DFT results

TiTaMo2 (space group No. 123), point defect V_Ta (q = 0), supercell size: 32 atoms by BEEF-vdW → near-Fermi-level density of states (DOS, window half-width ≈ 0.4 eV) 1.058 states/eV per atom
Fe4Pt3Pd (space group No. 123) by WC → near-Fermi-level density of states (DOS, window half-width ≈ 0.4 eV) 0.717 states/eV per atom, degree of spin polarisation around E_F -43.08 %, maximum site-projected spin moment 2.918 μ_B
CsCl-type VRu, point defect Hf_V, 1 in every 16 substituted by HISS → near-Fermi-level density of states (DOS, window half-width ≈ 0.4 eV) 0.859 states/eV per atom
B2 TiRu (space group No. 221), point defect Pb_Ru, 25% Pb doping by MS-PBEl → near-Fermi-level density of states (DOS, window half-width ≈ 0.4 eV) 0.820 states/eV per atom
Ru3GaAl2 (space group No. 65) by hybrid DFT (HSE06) → near-Fermi-level density of states (DOS, window half-width ≈ 0.4 eV) 0.608 states/eV per atom
Yb2FeS4 (space group No. 141) by PBEsol+SOC (remark: 4f moments left out) → near-Fermi-level density of states (DOS, window half-width ≈ 0.4 eV) 0.505 states/eV per atom, maximum site-projected spin moment 3.185 μ_B, maximum absolute site-resolved orbital moment m_orb 0.121 μ_B
InGa2AsSb2 (space group P3m1), neutral As-on-Ga antisite (next to 4 Sb), 24-atom cell by DFT (r2SCAN) → near-Fermi-level density of states (DOS, window half-width ≈ 0.4 eV) 0.139 states/eV per atom
Cu5Al4 (space group No. 139) by HSE12 → near-Fermi-level density of states (DOS, window half-width ≈ 0.4 eV) 0.216 states/eV per atom
In3Te4 (space group No. 166), point defect W_In (site 1 of 2), 1 in every 12 substituted by vdW-DF-cx → near-Fermi-level density of states (DOS, window half-width ≈ 0.4 eV) 0.425 states/eV per atom
CuAuSn (space group I4/mmm), Pd substituting for Cu, 1 in 10 by r²SCAN+SOC → near-Fermi-level density of states (DOS, window half-width ≈ 0.4 eV) 0.303 states/eV per atom
Y4SnPTe2 (space group No. 10), point defect V_Sn (q = 0), supercell size: 32 atoms by DFT (PBEsol) → near-Fermi-level density of states (DOS, window half-width ≈ 0.4 eV) 0.388 states/eV per atom
ZrVCu2Ge4 (space group P4mm), Ga substituting for Ge (next to 4 Cu and 4 V), 1 in 16 by DFT (r2SCAN) → near-Fermi-level density of states (DOS, window half-width ≈ 0.4 eV) 0.322 states/eV per atom
TiV3O8 (space group No. 1) by hybrid DFT (HSE06) → near-Fermi-level density of states (DOS, window half-width ≈ 0.4 eV) 0.000 states/eV per atom, maximum site-projected spin moment 0.835 μ_B
Sc3Zr5N8 (space group R-3m) by hybrid DFT (HSE06) → near-Fermi-level density of states (DOS, window half-width ≈ 0.4 eV) 0.224 states/eV per atom
Y5PdAl4 (space group No. 123) by hybrid DFT (HSE06) → near-Fermi-level density of states (DOS, window half-width ≈ 0.4 eV) 0.362 states/eV per atom
Ni2CuAl4 (space group No. 139) by r²SCAN+rVV10 → near-Fermi-level density of states (DOS, window half-width ≈ 0.4 eV) 0.386 states/eV per atom